First-principles data

compound & system & functional & remark & result \\
\hline
OCH3-terminated α-cristobalite SiO2(101) (4.9 OCH3/nm²) & tricarbonyl(trimethylenemethane)ruthenium adsorbed, 1.63 nm² cell & r²SCAN+rVV10 & - & change in the cell's dipole moment on adsorption (positive if its positive end points outward) -0.44 e Å; zero-point correction to the adsorption energy 0.02 eV; harmonic entropy of adsorption (250 °C, 1 bar) -171 J/(mol K) \\
model ruthenium native oxide, disordered RuO2 on Ru(0001), OH density 3.8 per nm² & H2O adsorbed on a full inhibitor layer of (dimethylamino)trimethylsilane (bound by SiMe3(NMe2) + H* → SiC3H9* + C2H7N; 2.5 per nm²), 1.57 nm² cell & r²SCAN+rVV10 & one patch of a glass that a learned potential made & change in the cell's dipole moment on adsorption (positive if its positive end points outward) -0.01 e Å; change in work function on adsorption 0.02 eV; zero-point correction to the adsorption energy 0.12 eV; harmonic entropy of adsorption (250 °C, 1 bar) -166 J/(mol K) \\
Co(0001), with a full layer of H in fcc hollows & MoCl5 adsorbed, 0.84 nm² cell & r²SCAN+rVV10 & a structure isn't fully relaxed; the adsorbed molecule has a nearly broken bond & change in the cell's dipole moment on adsorption (positive if its positive end points outward) -0.56 e Å; change in work function on adsorption 1.20 eV; zero-point correction to the adsorption energy -0.01 eV; harmonic entropy of adsorption (250 °C, 1 bar) -173 J/(mol K) \\
theta-TaN(0001), NH-terminated, with NH filling all sites of the next N layer & (dimethylamino)trimethylsilane adsorbed, 0.89 nm² cell & r²SCAN+rVV10 & a structure isn't fully relaxed & change in the cell's dipole moment on adsorption (positive if its positive end points outward) 0.07 e Å; change in work function on adsorption -0.13 eV; zero-point correction to the adsorption energy 0.02 eV; harmonic entropy of adsorption (250 °C, 1 bar) -178 J/(mol K) \\